Computed values

| Formula | Space group | measured | Theory | Result |
|---|---|---|---|---|
| trigonal ordered GaP0.25Sb0.75 | P3m1 | - | r²SCAN | ρ 5.264 g cm⁻³; average nearest-neighbor distance 2.541 Å; a-axis length 4.208 Å; c lattice constant 13.89 Å; mean Ga-site bond distance (CN = 4) 2.588 Å |
| rocksalt MgSe | - | density = 4.21 g/cm³ (rock salt), a = 5.462 Å (rock salt) | r²SCAN | ρ 4.186 g cm⁻³; average nearest-neighbor distance 2.736 Å; a-axis length 5.472 Å; mean Mg-site bond distance (CN = 4) 2.736 Å |
| orthorhombic ordered WSi0.5Ge0.5 | Cmmm | - | r²SCAN | ρ 13.02 g cm⁻³; average nearest-neighbor distance 2.549 Å; a-axis length 3.269 Å; unit cell dimension b 4.589 Å; c lattice constant 7.961 Å; mean W-site bond distance (CN = 12) 2.810 Å |
| tetragonal Sn2CuIn | P4/mmm | - | r²SCAN | ρ 7.614 g cm⁻³; average nearest-neighbor distance 3.143 Å; a-axis length 4.602 Å; c lattice constant 4.281 Å; mean Sn-site bond distance (CN = 12) 3.180 Å |
| monoclinic Sc2SiGeO7 | Cm | - | r²SCAN | ρ 3.817 g cm⁻³; average nearest-neighbor distance 1.746 Å; a-axis length 6.527 Å; unit cell dimension b 8.599 Å; c lattice constant 4.809 Å; conventional-cell β 102.7 deg |
| tetragonal TaTi2C3 | P4/nmm | - | GGA-PBEsol | ρ 8.400 g cm⁻³; average nearest-neighbor distance 2.126 Å; a-axis length 3.084 Å; c lattice constant 13.00 Å; mean Ti-site bond distance (CN = 6) 2.170 Å |
| CaLaNb2O6 | R32 | - | r²SCAN | ρ 5.967 g cm⁻³; average nearest-neighbor distance 2.125 Å; a-axis length 5.728 Å; c lattice constant 13.54 Å; mean Nb-site bond distance (CN = 6) 2.048 Å |
| orthorhombic Ag2HgGeSe2Te2 | Fmm2 | - | r²SCAN | ρ 6.361 g cm⁻³; average nearest-neighbor distance 2.561 Å; a-axis length 8.645 Å; unit cell dimension b 8.860 Å; c lattice constant 12.30 Å; mean Ge-site bond distance (CN = 4) 2.505 Å |
| LiIrBiAsO6 | R3 | - | r²SCAN | ρ 7.828 g cm⁻³; average nearest-neighbor distance 1.919 Å; a-axis length 5.173 Å; c lattice constant 15.90 Å; average bond length from Bi to its 6 closest atoms 2.452 Å; average bond length from As to its 6 closest atoms 1.872 Å |
| orthorhombic Ga5AlN6 | C222 | - | r²SCAN | ρ 5.673 g cm⁻³; average nearest-neighbor distance 1.923 Å; a-axis length 4.477 Å; unit cell dimension b 13.43 Å; c lattice constant 4.477 Å; mean N-site bond distance (CN = 4) 1.938 Å |
| tetragonal BeHgS2 | P-4m2 | - | r²SCAN | ρ 5.810 g cm⁻³; average nearest-neighbor distance 2.254 Å; average bond length from Be to its 4 closest atoms 2.157 Å; average bond length from Hg to its 4 closest atoms 2.544 Å |
| BiSbS2F2 | Pmn21 | - | r2SCAN+D3(BJ) | ρ 6.409 g cm⁻³; average nearest-neighbor distance 2.430 Å; a-axis length 3.847 Å; unit cell dimension b 6.760 Å; c lattice constant 8.626 Å; average bond length from Bi to its 6 closest atoms 2.608 Å |
| WS3 | P6/mmm | - | r²SCAN | ρ 4.213 g cm⁻³; average nearest-neighbor distance 2.334 Å; a-axis length 9.065 Å; c lattice constant 4.654 Å; average bond length from S to its 2 closest atoms 2.337 Å |
| hexagonal Zr2S | P63/mmc | - | r²SCAN | ρ 5.808 g cm⁻³; average nearest-neighbor distance 2.653 Å; a-axis length 3.446 Å; c lattice constant 11.92 Å; mean S-site bond distance (CN = 6) 2.653 Å |
| triclinic ordered CdSi1.5Ge0.5O5 | P-1 | - | r²SCAN | ρ 5.409 g cm⁻³; average nearest-neighbor distance 1.731 Å; a-axis length 5.253 Å; unit cell dimension b 5.339 Å; c lattice constant 6.735 Å; mean Cd-site bond distance (CN = 7) 2.371 Å |
| monoclinic IrCu2Al | P2/m | - | r²SCAN | ρ 11.24 g cm⁻³; average nearest-neighbor distance 2.535 Å; a-axis length 4.170 Å; unit cell dimension b 2.883 Å; c lattice constant 4.340 Å; conventional-cell β 101.3 deg |